r2SCAN+rVV10 predicts that the reaction O-Hf(NEtMe)3* + MeOH → O-Hf(NEtMe)2(OMe)* + HNEtMe (co-reactant's ligand exchange; following O-H* + Hf(NEtMe)4 → O-Hf(NEtMe)3* + HNEtMe; the grafted Hf is bonded to one O and one OH of the surface) on α-cristobalite SiO2(101) with 4.9 single silanols per nm² (1.63 nm² cell) has a length of the new Hf-O bond in the product of 1.95 Å and a length of the new H-O bond in the product of 0.98 Å.
r2SCAN+rVV10 predicts that the reaction O-H* + Hf(MeCp)2Me(OMe) → O-Hf(MeCp)2Me* + MeOH (Hf(MeCp)2Me(OMe) = methoxo(methyl)bis(methylcyclopentadienyl)hafnium) on a-HfO$_{2}$ with a surface OH coverage of 6.7 per nm² (1.19 nm² cell) (remark: one patch of a glass that a learned potential made) has a length of the new Hf-O bond in the product of 2.02 Å.